Compound & Space group & Method & Result \\
\hline
La$_{5}$Ag$_{4}$Ga & #123 & DFT-r2SCAN & hydrostatic bulk modulus 54.6 GPa \\
C$_{3}$H$_{12}$N$_{12}$O$_{2}$ & #2 & r2SCAN+rVV10 & nearest neighbours (H–N) 1.01 Å; nearest neighbours (C–H) 1.09 Å; nearest neighbours (O–N) 1.25 Å; nearest neighbours (N–N) 1.29 Å; nearest neighbours (C–N) 1.33 Å \\
Rb2UI2Cl4 & I4/mmm & r2SCAN+U & energy above hull 15 meV/atom; density 3.91 g/cm³ \\
C$_{30}$H$_{18}$CuN$_{2}$O$_{8}$Re$_{2}$S$_{10}$ & #2 & r2SCAN+rVV10 & other spins edge below the valence band top 0.12 eV; other spins edge above the conduction band bottom 0.82 eV \\
C$_{6}$H$_{4}$CuN$_{6}$O$_{2}$ & #11 & r2SCAN+rVV10 & field gradient Vzz (Cu) -12.0 ×10²¹ V/m²; field gradient's asymmetry (Cu) 0.06; quadrupole coupling size (Cu) 63.8 MHz; highest NQR line (Cu) 31.9 MHz \\
NaPuMoO$_{4}$(SeO$_{4}$) & #82 & DFT-r2SCAN & electron mass (in the ab plane) 1.9 m_e; electron mass (along c) 3.7 m_e \\
Tl$_{2}$BiGaO$_{4}$ & #31 & r2SCAN+rVV10 & volume 18.9 Å³/atom \\
LaPrNd2O4Se3 & Amm2 & DFT-r2SCAN & formation energy -3.04 eV/atom \\
ZrSeS2 & P21/m & r2SCAN+rVV10 & electrons per atom (filled shells, Zr 4d) 2.8; electrons per atom (filled shells, Se 4p) 4.6; band centre from the valence band top (filled shells, Se 4p) -2.60 eV; electrons per atom (filled shells, S 3p) 4.3; band centre from the valence band top (filled shells, S 3p) -3.68 eV \\
HfTaPd$_{6}$ & #194 & DFT-r2SCAN & volume 15.5 Å³/atom \\
SrSn$_{2}$Se$_{3}$ & #26 & r2SCAN+rVV10 & hole mass (along b) 0.25 m_e; hole mass (along c) 0.30 m_e; hole mass (along a) 1.2 m_e \\
FrAu & #63 & DFT-r2SCAN & interband ε2 (0.5 eV) 2.7; interband ε2 (0.75 eV) 4.2; interband ε2 (1 eV) 5.4; interband ε2 (1.25 eV) 5.1; interband ε2 (1.5 eV) 4.9; interband ε2 (2 eV) 6.8 \\